First-principles data

At the HSE06 level, the (100) surface of BaCu2Ge2O7 (Pnma) (ending in O over BaGe2, 2 O and 4 O, from the bulk band edges) shows an ionization potential of 6.30 eV.
According to r²SCAN+rVV10, the (010) face of orthorhombic HgCdS2 (Pna2_1, orthorhombic) (outermost layer HgCdS2, subsurface HgCdS2, from the bulk band edges) has an ionization potential of 5.85 eV.
At the r2SCAN level, the (110) face of orthorhombic CaInAlS4 (Cmcm, orthorhombic) (outermost layer InAl, subsurface S, from the bulk band edges) shows an ionization potential of 6.44 eV.
According to r²SCAN+rVV10, the (100) face of orthorhombic Rb2WS4 (Pnma, orthorhombic) (outermost layer S, subsurface Rb, from the bulk band edges) has an ionization potential of 5.30 eV.
At the r2SCAN level, the (110) face of tetragonal V4Co5Sb5 (I-4, tetragonal) (outermost layer a half-occupied layer of Sb, subsurface Co, from the bulk band edges) shows an ionization potential of 4.76 eV.
According to r2SCAN, the (010) face of orthorhombic YbCrO3 (Pnma, orthorhombic) (outermost layer O, subsurface Cr, from the bulk band edges) has an ionization potential of 5.27 eV.
According to r2SCAN, the (001) face of monoclinic RbGaCr2O8 (C2/m, monoclinic) (outermost layer a half-occupied layer of Rb, subsurface O, from the bulk band edges) has an ionization potential of 5.60 eV.
At the r2SCAN level, the (100) surface of SrNiC2 (Amm2) (ending in half a plane of Sr over NiC2, from the bulk band edges) shows an ionization potential of 2.20 eV.
According to HSE06, the (001) face of monoclinic VP4 (C2/c, monoclinic) (outermost layer 2 P, subsurface V, from the bulk band edges) has an ionization potential of 5.66 eV.
According to r²SCAN+rVV10, the (001) surface of CdZnSn2As4 (I-4) (ending in half a plane of As over CdSn, from the bulk band edges) has an ionization potential of 5.07 eV.
According to r2SCAN, the (001) surface of Ca2PtRhO6 (C2/m) (ending in CaO over O, from the bulk band edges) has an ionization potential of 3.67 eV.
At the r²SCAN+rVV10 level, the (101) face of orthorhombic Ba2SrAs4 (Fdd2, orthorhombic) (outermost layer 2 As, subsurface Sr, from the bulk band edges) shows an ionization potential of 3.93 eV.
At the r²SCAN+U level, the (111) face of monoclinic La2NiScO6 (P2_1/c, monoclinic) (outermost layer 4 O, subsurface O, from the bulk band edges) shows an ionization potential of 5.99 eV.
At the r2SCAN level, the (021) surface of MgNbF6 (C2/m) (ending in half a plane of F over half a plane of Mg, F, half a plane of F and Nb, from the bulk band edges) shows an ionization potential of 5.47 eV.
At the r2SCAN level, the (110) face of orthorhombic Cd2ZnO3 (Imm2, orthorhombic) (outermost layer a half-occupied layer of Cd, subsurface O, from the bulk band edges) shows an ionization potential of 5.24 eV.
At the HSE06 level, the (102) face of alpha-AgSbS2 (C2/c, monoclinic) (outermost layer S, subsurface S and Ag2Sb2, from the bulk band edges) shows an ionization potential of 6.05 eV.
According to HSE06, the (010) face of monoclinic ZnVP2O7 (P2_1/c, monoclinic) (outermost layer Zn, subsurface V, from the bulk band edges) has an ionization potential of 4.82 eV.
At the r²SCAN+U level, the (010) face of triclinic FeB2O4 (P-1, triclinic) (outermost layer O, subsurface B, from the bulk band edges) shows an ionization potential of 6.29 eV.
At the HSE06 level, the (100) face of tetragonal CuMnSbO6 (P4_2nm, tetragonal) (outermost layer 3 O, subsurface CuMnSb, pattern: 2 of 2 that end so, from the bulk band edges) shows an ionization potential of 8.81 eV.
According to r²SCAN+rVV10, the (0001) face of rhombohedral Te4O9 (R-3, rhombohedral) (outermost layer 3 O, subsurface 3 Te, 3 O and 3 O, from the bulk band edges) has an ionization potential of 6.89 eV.
According to HSE06, the (0001) surface of Al5C3N (P63/mmc) (ending in Al over C, from the bulk band edges) has an ionization potential of 4.67 eV.
At the r²SCAN+rVV10 level, the (100) face of cubic Cd4Te3Se (P-43m, cubic) (outermost layer a half-occupied layer of Cd, subsurface 2 Te, from the bulk band edges) shows an ionization potential of 5.35 eV.
According to HSE06, the (001) face of orthorhombic Sc3WO7 (C222_1, orthorhombic) (outermost layer Sc2O3, subsurface 2 O, from the bulk band edges) has an ionization potential of 3.60 eV.
According to r²SCAN+rVV10, the (10-10) face of hexagonal Na6MnTe4 (P6_3mc, hexagonal) (outermost layer Na, subsurface 2 Na, from the bulk band edges) has an ionization potential of 3.79 eV.